Calculated properties

compound; system; functional; remark; result
aqueous cleavage of the Sn-O bond of Sn(OH)3-OZn(OH)(H2O)2 (a cluster model of an oxide of In, Ga, Zn or Sn, such as IGZO or ITO) by acid hydrolysis with H3O⁺; hydrolysis in 1 M etchant with 3 extra explicit solvent waters; LC-ωPBE-D3(BJ)/SMD//B3LYP-D4; "this method missed its lab check; the metal has fewer neighbors than in many solids, so may react far more easily than its film; the metal may hold too few waters; ωB97M-V's barriers on metals are below measured ones; forms with a further bridge, which can be much lower, were left out"; "Gibbs energy of activation at 25 °C taken as the largest increase from the reactants or any preceding minimum 49.4 kJ mol⁻¹; log10 of the pseudo-first-order Eyring rate constant per bond in s⁻¹ at 25 °C and 1 mol/L etchant 4.1"
HF-mediated Si–O bond scission in the SiGe model cluster SiH2(GeH3)-OH in water; associative attack at 1 molar etchant, with 3 more water molecules included explicitly; ωB97M-V/SMD//B3LYP-D4; this method missed its lab check; "Gibbs energy of activation at 25 °C taken as the largest increase from the reactants or any preceding minimum 58.0 kJ mol⁻¹; log10 of the pseudo-first-order Eyring rate constant per bond in s⁻¹ at 25 °C and 1 mol/L etchant 2.6; Eyring log(k_2/M⁻¹ s⁻¹) per bond at 25 °C and infinite dilution 2.6"
Ti(OH)3-NHTi(OH)3 + NH3 reaction in water (Ti–N cleavage, cluster model of an oxidized Ti nitride surface); explicit solvation by 3 further H2O, 1 mol dm⁻³ etchant, mechanism in which the metal first coordinates the new ligand; ωB97M-V/C-PCM//B3LYP-D4; "this method missed its lab check; the metal has fewer neighbors than in many solids, so may react far more easily than its film; the metal may hold too few waters; ωB97M-V's barriers on metals are below measured ones; forms with a further bridge, which can be much lower, were left out"; "Gibbs energy of activation at 25 °C taken as the largest increase from the reactants or any preceding minimum 21.2 kJ mol⁻¹; log10 of the pseudo-first-order Eyring rate constant per bond in s⁻¹ at 25 °C and 1 mol/L etchant 9.1"
oxidative attack of H2SO5 on the Ge–Si bond of the GeH(SiH3)(OH)–SiH3 cluster model of SiGe in water; 3 additional explicit water molecules, 1 M preassociated etchant, single-step oxidation; ωB97M-V/C-PCM//B3LYP-D4; "this method missed its lab check; ωB97M-V's barriers for Ge and SiGe are far above those from measured etch rates"; "Gibbs energy of activation at 25 °C taken as the largest increase from the reactants or any preceding minimum 86.3 kJ mol⁻¹; lg(k/s⁻¹) per bond from Eyring theory at 25 °C and c(preassociated etchant) = 1 mol/L -2.3"
joint HF–H3PO4 attack on the Si-O bond of Si(OH)F2-OH in water; microsolvated by 3 additional H2O, c(preassociated etchant) = 1 mol/L, associative path; ωB97M-V/C-PCM//B3LYP-D4; this method missed its lab check; "Gibbs energy of activation at 25 °C taken as the largest increase from the reactants or any preceding minimum 43.5 kJ mol⁻¹; lg(k/s⁻¹) per bond from Eyring theory at 25 °C and c(preassociated etchant) = 1 mol/L 5.2"
Si–O bond cleavage by aqueous HF2⁻ in the low-k organosilicate cluster model Si(CH3)(OH)2-OSiH3; associative attack at 1 molar etchant, with 6 more water molecules included explicitly; ωB97M-V/SMD//B3LYP-D4; this method missed its lab check; "Gibbs energy of activation at 25 °C taken as the largest increase from the reactants or any preceding minimum 65.4 kJ mol⁻¹; log10 of the pseudo-first-order Eyring rate constant per bond in s⁻¹ at 25 °C and 1 mol/L etchant 1.3; Eyring log(k_2/M⁻¹ s⁻¹) per bond at 25 °C and infinite dilution 1.3"
hydrolytic Si–O bond scission by water alone in aqueous SiF3-OHf(OH)3 (a molecular model of hafnium silicate); alt. to lowest path found, associative mechanism, pure H₂O, 3 additional explicit H₂O; ωB97M-V/C-PCM//B3LYP-D4; "this method missed its lab check; the metal has fewer neighbors than in many solids, so may react far more easily than its film; the metal may hold too few waters; forms with a further bridge, which can be much lower, were left out"; Gibbs energy of activation at 25 °C taken as the largest increase from the reactants or any preceding minimum 45.5 kJ mol⁻¹
aqueous hydrolysis of the silicon model compound SiF3-SiH2OH at the Si-Si bond; 3 additional explicit water molecules, pure water, associative mechanism; LC-ωPBE-D3(BJ)/SMD//B3LYP-D4; this method missed its lab check; "Gibbs energy of activation at 25 °C taken as the largest increase from the reactants or any preceding minimum 106.5 kJ mol⁻¹; log10 of the per-bond transition state theory rate in s⁻¹ at 25 °C in pure H2O -5.9"
breaking of the boron–oxygen bond of BF2–OSi(OH)3, a molecular model of borosilicate glass, by the F⁻ anion in water; associative attack at 1 molar etchant, with 3 more water molecules included explicitly; PBE0-D3(BJ)/SMD//B3LYP-D4; "this method missed its lab check; the vibrations don't confirm a saddle"; "Gibbs free energy of activation ΔG‡ at 25 °C for the greatest climb from the reactants or any previously reached minimum (whether or not on the path) 94.1 kJ mol⁻¹; log10 of the pseudo-first-order Eyring rate constant per bond in s⁻¹ at 25 °C and 1 mol/L etchant -3.7"
the aqueous cleavage of the Ta-N bond of TaO(OH)2-NHTaO(OH)2 (a cluster model of the oxidised surface of a nitride of Ta) by HF2⁻; 3 further explicit waters, etchant at 1 mol/L, a path on which the metal first binds the new group; ωB97M-V/C-PCM//B3LYP-D4; "this method missed its lab check; the metal has fewer neighbors than in many solids, so may react far more easily than its film; the metal may hold too few waters; ωB97M-V's barriers on metals are below measured ones; forms with a further bridge, which can be much lower, were left out"; "Gibbs energy of activation at 25 °C taken as the largest increase from the reactants or any preceding minimum 50.9 kJ mol⁻¹; log10 of the pseudo-first-order Eyring rate constant per bond in s⁻¹ at 25 °C and 1 mol/L etchant 3.9"
cleavage of the Y–O bond by aqueous F⁻ in the Y(OH)2(H2O)-OY(OH)2(H2O) cluster model of Y2O3; explicit solvation by 3 further H2O, 1 mol dm⁻³ etchant, mechanism in which the metal first coordinates the new ligand; PBE0-D3(BJ)/SMD//B3LYP-D4; "this method missed its lab check; rough, as its top isn't a saddle; the metal has fewer neighbors than in many solids, so may react far more easily than its film; the metal may hold too few waters; ωB97M-V's barriers on metals are below measured ones; forms with a further bridge, which can be much lower, were left out"; "Gibbs energy of activation at 25 °C taken as the largest increase from the reactants or any preceding minimum 28.9 kJ mol⁻¹; log10 of the pseudo-first-order Eyring rate constant per bond in s⁻¹ at 25 °C and 1 mol/L etchant 7.7"
reaction of H3O⁺(aq) with the SnO2 model cluster Sn(OH)3-OSn(OH)3 that hydrolyzes the Sn–O bond; hydrolysis in 1 M etchant with 6 extra explicit solvent waters; PBE0-D3(BJ)/SMD//B3LYP-D4; "this method missed its lab check; the metal has fewer neighbors than in many solids, so may react far more easily than its film; the metal may hold too few waters; ωB97M-V's barriers on metals are below measured ones; forms with a further bridge, which can be much lower, were left out"; "Gibbs energy of activation at 25 °C taken as the largest increase from the reactants or any preceding minimum 50.8 kJ mol⁻¹; log10 of the pseudo-first-order Eyring rate constant per bond in s⁻¹ at 25 °C and 1 mol/L etchant 3.9"
water-induced Si–Ge bond scission in aqueous Si(GeH3)(OH)F-GeH3 (a molecular model of SiGe); 3 additional explicit water molecules, pure water, associative mechanism; PBE0-D3(BJ)/SMD//B3LYP-D4; "this method missed its lab check; ωB97M-V's barriers for Ge and SiGe are far above those from measured etch rates"; "Gibbs energy of activation at 25 °C taken as the largest increase from the reactants or any preceding minimum 66.0 kJ mol⁻¹; log10 of the per-bond transition state theory rate in s⁻¹ at 25 °C in pure H2O 1.2"
the aqueous oxidation of the Si-H bond of Si(OSiH3)2(SiH3)-H (a cluster model of silicon's native oxide) by H2SO5; 3 further explicit waters, etchant at 1 mol/L, its parts already together, an alternative to the lowest path found, one-step oxidation; ωB97M-V/SMD//B3LYP-D4; this method missed its lab check; Gibbs energy of activation at 25 °C taken as the largest increase from the reactants or any preceding minimum 130.4 kJ mol⁻¹
the aqueous oxidation of the Si-Si bond of Si(SiH3)(OH)2-SiH3 (a cluster model of silicon) by H2O2; 6 further explicit waters, etchant at 1 mol/L, multistep oxidation; ωB97M-V/C-PCM//B3LYP-D4; this method missed its lab check; "Gibbs energy of activation at 25 °C taken as the largest increase from the reactants or any preceding minimum 91.5 kJ mol⁻¹; log10 of the pseudo-first-order Eyring rate constant per bond in s⁻¹ at 25 °C and 1 mol/L etchant -3.2"
the aqueous cleavage of the Si-H bond of SiH-H on an edge of a ten-atom cage cut from silicon and capped with H, as on a (100) face (a cluster model of silicon) by NH2O⁻; 3 further explicit waters, etchant at 1 mol/L, associative path; PBE0-D3(BJ)/SMD//B3LYP-D4; this method missed its lab check; "Gibbs energy of activation at 25 °C taken as the largest increase from the reactants or any preceding minimum 65.8 kJ mol⁻¹; log10 of the pseudo-first-order Eyring rate constant per bond in s⁻¹ at 25 °C and 1 mol/L etchant 1.3"
the aqueous cleavage of the Mo-N bond of MoO2(OH)-NHMoO2OH (a cluster model of the oxidised surface of a nitride of Mo) by OH⁻; 3 further explicit waters, etchant at 1 mol/L, hydrolysis; r²SCAN-D4/SMD//B3LYP-D4; "this method missed its lab check; the metal has fewer neighbors than in many solids, so may react far more easily than its film; the metal may hold too few waters; ωB97M-V's barriers on metals are below measured ones; forms with a further bridge, which can be much lower, were left out"; "Gibbs energy of activation at 25 °C taken as the largest increase from the reactants or any preceding minimum 1.8 kJ mol⁻¹; log10 of the pseudo-first-order Eyring rate constant per bond in s⁻¹ at 25 °C and 1 mol/L etchant 12.5"
cleavage of the In–O bond by aqueous F⁻ in the InCl2(H2O)-OIn(OH)2(H2O) cluster model of In2O3; alternative path (not the lowest found) with the incoming ligand adding to the metal first, 3 extra explicit waters, 1 M etchant; ωB97M-V/C-PCM//B3LYP-D4; "this method missed its lab check; the metal has fewer neighbors than in many solids, so may react far more easily than its film; the metal may hold too few waters; ωB97M-V's barriers on metals are below measured ones; forms with a further bridge, which can be much lower, were left out"; Gibbs energy of activation at 25 °C taken as the largest increase from the reactants or any preceding minimum 68.1 kJ mol⁻¹
the aqueous cleavage of the Si-O bond of SiF3-OSiF3 (a cluster model of SiO2) by H3PO4; 3 further explicit waters, etchant at 1 mol/L, an alternative to the lowest path found, associative path; LC-ωPBE-D3(BJ)/SMD//B3LYP-D4; this method missed its lab check; Gibbs energy of activation at 25 °C taken as the largest increase from the reactants or any preceding minimum 55.5 kJ mol⁻¹
rupture of the Si–N bond of Si(NH2)(OH)2-NH2 (a molecular model of silicon nitride) by the OH⁻ anion together with the N(CH3)4⁺ cation in water; microsolvated by 3 additional H2O, c(preassociated etchant) = 1 mol/L, associative path; ωB97M-V/C-PCM//B3LYP-D4; "this method missed its lab check; ωB97M-V's Si-N barriers are far below those from measured etch rates"; "Gibbs energy of activation at 25 °C taken as the largest increase from the reactants or any preceding minimum 50.5 kJ mol⁻¹; lg(k/s⁻¹) per bond from Eyring theory at 25 °C and c(preassociated etchant) = 1 mol/L 3.9"
aqueous reaction Si(NHSiH3)F2-NHSiH3 + H2F3⁻ (Si–N scission, SiN_x cluster model); associative attack at 1 molar etchant, with 3 more water molecules included explicitly; r²SCAN-D4/SMD//B3LYP-D4; "this method missed its lab check; rough, as its top isn't a saddle; ωB97M-V's Si-N barriers are far below those from measured etch rates"; "Gibbs energy of activation at 25 °C taken as the largest increase from the reactants or any preceding minimum 50.5 kJ mol⁻¹; log10 of the pseudo-first-order Eyring rate constant per bond in s⁻¹ at 25 °C and 1 mol/L etchant 3.9"
the aqueous cleavage of the Ga-O bond of Ga(OH)2(H2O)-OGa(OH)2(H2O) (a cluster model of Ga2O3) by two HF; 3 further explicit waters, etchant at 1 mol/L, its parts already together, a path on which the metal first binds the new group; LC-ωPBE-D3(BJ)/SMD//B3LYP-D4; "this method missed its lab check; the metal has fewer neighbors than in many solids, so may react far more easily than its film; the metal may hold too few waters; ωB97M-V's barriers on metals are below measured ones; forms with a further bridge, which can be much lower, were left out"; "Gibbs energy of activation at 25 °C taken as the largest increase from the reactants or any preceding minimum 41.3 kJ mol⁻¹; lg(k/s⁻¹) per bond from Eyring theory at 25 °C and c(preassociated etchant) = 1 mol/L 5.6"
oxidative attack of H2O2 on the Ga–As bond of the Ga(OH)2(H2O)–AsH2 cluster model of GaAs in water; 1 further explicit water, etchant at 1 mol/L, a third alternative to the lowest path found, one-step oxidation; ωB97M-V/SMD//B3LYP-D4; "this method missed its lab check; a closed shell was kept, though an open one is lower; the metal has fewer neighbors than in many solids, so may react far more easily than its film; the metal may hold too few waters; ωB97M-V's barriers on metals are below measured ones"; Gibbs energy of activation at 25 °C taken as the largest increase from the reactants or any preceding minimum 142.1 kJ mol⁻¹
the aqueous cleavage of the Sc-O bond of ScF2(H2O)-OSc(OH)2(H2O) (a cluster model of Sc2O3) by OH⁻; 3 further explicit waters, etchant at 1 mol/L, hydrolysis; r²SCAN-D4/SMD//B3LYP-D4; "this method missed its lab check; the metal has fewer neighbors than in many solids, so may react far more easily than its film; the metal may hold too few waters; ωB97M-V's barriers on metals are below measured ones; forms with a further bridge, which can be much lower, were left out"; "Gibbs energy of activation at 25 °C taken as the largest increase from the reactants or any preceding minimum 34.9 kJ mol⁻¹; log10 of the pseudo-first-order Eyring rate constant per bond in s⁻¹ at 25 °C and 1 mol/L etchant 6.7"